harmonic transition-state theory on r²SCAN+rVV10//rev-vdW-DF2 predicts that the dissociation of adsorbed CH₃OH into adsorbed CH₃O and H on CO-precovered Ru(0001) (5.9 CO per nm²) (surface cell area 1.02 nm²) (remark: the same calculation in rev-vdW-DF2 missed its lab check on clean surfaces' barriers; any barrier to entering the layer is left out) has a log10 of the reaction probability per collision from the gas (300 °C, if the layer doesn't block it) of -1.1. harmonic transition-state theory on optB88-vdW//rev-vdW-DF2 predicts that the surface reaction HCOOH(ads) → HCO(ads) + OH(ads) on CH₂CHCH₂-covered Rh(211) (2.8 CH₂CHCH₂ per nm²) (surface cell area 1.07 nm²) (remark: the same calculation in rev-vdW-DF2 missed its lab check on clean surfaces' barriers; the layer rearranges into a higher form than its reference, and a lower one may exist; any barrier to entering the layer is left out) has a log10 of the reaction probability per collision from the gas (300 °C, if the layer doesn't block it) of -3.0. harmonic transition-state theory on RPBE//rev-vdW-DF2 predicts that the elementary step H₂O* → OH* + H* on Cl-covered Mo(110) with 5.3 preadsorbed Cl atoms per nm² (surface cell area 1.12 nm²) (remark: any barrier to entering the layer is left out) has a log10 of the reaction probability per collision from the gas (300 °C, if the layer doesn't block it) of -9.4. harmonic transition-state theory on optB88-vdW//rev-vdW-DF2 gives the surface reaction Co(CO)₃(NO)(ads) → Co(CO)₂(NO)(ads) + CO(ads) on Co/Si-terminated CoSi(100) with preadsorbed Si at a coverage of 13.7 nm⁻² (surface cell area 1.17 nm²) (remark: the same calculation in rev-vdW-DF2 missed its lab check on clean surfaces' barriers; may be too fast, as any rise to the separated fragments isn't counted) a log10 of the reaction probability per collision from the gas (300 °C) of 0.0. harmonic transition-state theory on optB88-vdW//rev-vdW-DF2 predicts that the reaction Ir(EtCp)(chd)* → Ir(chd)* + (EtCp)* on Ir(111) precovered with 5.6 CO per nm² (1.61 nm² cell, chd: 1,3-cyclohexadiene) (remark: the same calculation in rev-vdW-DF2 missed its lab check on clean surfaces' barriers; any barrier to entering the layer is left out; DFT didn't follow the whole path; the saddle is mainly another motion than the bond's breaking; may be too fast, as any rise to the separated fragments isn't counted) has a log10 of the reaction probability per collision from the gas (300 °C, if the layer doesn't block it) of -1.2. harmonic transition-state theory on RPBE//rev-vdW-DF2 gives the reaction SiH2I2* → SiHI2* + H* on Si-terminated Mo3Si(110) precovered with 3.7 PF3 per nm² (1.35 nm² cell) (remark: the layer rearranges into a higher form than its reference, and a lower one may exist; the saddle is mainly another motion than the bond's breaking) a log10 of the reaction probability per collision from the gas (300 °C, if the layer doesn't block it) of -14.5.